{"compound": "SiO2/Si(001) (model 3)", "system": "Si atom (bonded to 2 O at 1.64 Å and 2 Si at 2.33 to 2.35 Å; 0.6 Å from the defect's centre; 0.9 Å into the Si from the interface) at a regular Si-Si bond with added F (charge +1; 0.6 Å into the Si from the interface) in a stack", "method": "HSE06 ΔSCF", "remark": "atoms' shifts narrowly missed their lab check; one small model of the interface; the passivant doesn't stay bonded at the defect; the named bond stays whole, and another breaks; the frozen core made Si's shifts 12% too large in test molecules", "Si 2p CLS vs. the average BE inside defect-free Si [eV]": 2.22}
{"compound": "diamond cubic silicon", "space_group": "No. 227", "system": "Be_{i}, charge +2, atom: Si with 4 Si at 2.38 Å and 1 Be at 2.40 Å, 2.4 Å from the defect", "method": "HSE06 ΔSCF on r2SCAN geometries", "remark": "such values missed their lab check; one k-point can split like atoms by about 0.3 eV; the frozen core may make Si's shifts 10 to 20% too large", "binding-energy shift of the Si 2p photoemission peak from its position in the defect-free material [eV]": 0.96}
{"compound": "SiO2 on the polar faces of 4H-SiC", "system": "Si atom (bonded to 4 C at 1.81 to 1.94 Å; bonded to the added C; 3.3 Å into the 4H-SiC from the interface at the Si face (0001) of 4H-SiC) at interstitial C (charge 0; spin moment 2 μB; 4.2 Å into the 4H-SiC from the interface at the Si face (0001) of 4H-SiC) in a stack", "method": "r2SCAN ΔSCF on HSE06 geometries", "remark": "atoms' shifts narrowly missed their lab check; one small model of the interface; the mean of any spin-split line; the frozen core made Si's shifts 12% too large in test molecules", "Si 2p core-level shift relative to the mean binding energy inside defect-free 4H-SiC [eV]": -0.17}